Calculated properties

compound & space group & system & functional & remark & E_vac − E_CBM [eV] \\
\hline
Y2AsSb & P63/mmc & (11-20) surface, 4.2 Å film & PBEsol & - & 4.0 \\
Cu2GeO3 & Cc & (010) surface, 10.6 Å film & r2SCAN+D3(BJ) & - & 5.6 \\
corundum-type divanadium trioxide(112̄0) & - & 7.2 Å film & HISS & doubtful & 4.2 \\
Ag₂TeS(100) & Cmc2₁, #36 & 6.7 Å film & SG4 & - & 4.0 \\
NaBTiO4 & I-4 & (100) surface, 7.4 Å film & r2SCAN & - & 4.1 \\
chalcopyrite AISe(110) & I4̄2d, #122 & 10.7 Å film & HSE06 & - & 4.4 \\
InAl₄AsSb₄(112̄0) & R3m, #160 & 6.5 Å film & HSE06 & - & 4.7 \\
GaB₂As₂Sb(100) & Imm2, #44 & 7.1 Å film & HSE06 & - & 4.2 \\
In₇GaSe₅S₃ & Pm, #6 & ultrathin sheet, 2 layers & rVV10 & doubtful & 4.9 \\
HgI2 & I41/amd & sheet, 2 layers & PBEsol+D3(BJ) & - & 4.7 \\
NaO (disodium peroxide) & Immm, #71 & (010) face, 12.1 Å film & MGGAC & - & 1.8 \\
ScInS₂ & - & (112̄0)-oriented film, about 7 Å thick (on the ordered crystal's own axes), with Se for the outermost S & r2SCAN & - & 3.6 \\
MgCu2SiSe3Te & Cm & (010) surface, 8.2 Å film & r2SCAN & - & 3.7 \\
AgBiSF₂(100) & Cmcm, #63 & 7.6 Å film & PBEsol & - & 3.5 \\
LiInI₄O₁₂ & - & iodine-site tin (site 2 of 2) in a sheet, 1 in 8 & PBEsol & doubtful & 6.7 \\
InTiF₅(010) & Imm2, #44 & 13.4 Å film & r2SCAN & - & 5.6 \\
Sr₂OTe(110) & Cmcm, #63 & 16.2 Å film & r2SCAN & - & 2.3 \\
CsBi2F7 & Cmmm & (100) surface, 10.9 Å film & HISS & - & 2.4 \\
BaGaAl(100) & P4/nmm, #129 & 4.4 Å film & r2SCAN & - & 2.5 \\
laurionite-type SrHOI(010) & - & 10.5 Å film & PBEsol+D3(BJ) & - & 1.2 \\
Cs2UI6 & P-3m1 & (10-10) surface, 7.1 Å film & r2SCAN & - & 4.1 \\
BeZn₂SSe₂(100) & Imm2, #44 & 5.7 Å film & r2SCAN & - & 3.7 \\
CdZn₂Se₂Te(112̄0) & P3m1, #156 & 4.2 Å film & HISS+SOC & - & 3.1 \\
CdHg₂Se₃(010) & Cc, #9 & 6.5 Å film & r2SCAN & - & 4.4 \\
Li2BaCd2Ge2 & R-3m & (10-11) surface, 7.8 Å film & HSE06 & doubtful: this k-mesh is coarse for a metal & 3.1 \\
InBSb₂(112̄0) & P3m1, #156 & 4.0 Å film & HSE06 & doubtful: this k-mesh is coarse for a metal & 4.1 \\
SrReO₃(100) & C2/m, #12 & 12.3 Å film & r2SCAN & - & 2.4 \\
NaPbIrH₆(110) & F4̄3m, #216 & 10.4 Å film & optB88-vdW & - & 2.9 \\
InGaAl₃P₅(100) & Imm2, #44 & 7.8 Å film & r2SCAN+D4 & - & 4.2 \\
CdAt₂ & R3̄m, #166 & ultrathin sheet, 2 layers & MGGAC & - & 3.7 \\
Hf₂Ti₂SnS₁₀ & C2/m, #12 & ultrathin sheet, 1 layer & HSE12s & - & 5.5 \\
LaBiO2Se & P21/m & (010) surface, 4.1 Å film & PBEsol+D3 & - & 2.1 \\